subsurface phosphorus occupying an interstitial position in Si-terminated tetragonal WSi2(112), energetically most favourable site 2.15–4.3 Å into the slab, at 1.2 P atoms per square nanometre; r²SCAN+rVV10 on rescaled rev-vdW-DF2 geometries (remark: the same calculation in rev-vdW-DF2 missed its lab check on pure metals; metastable, as a structure with a displaced host atom lies over 1 eV lower); incorporation energy of P with μ_P = E(PH3) − 3/2 E(H2) (gas-phase molecules, negative when exothermic) 6.05 eV; energy relative to the P adatom 7.08 eV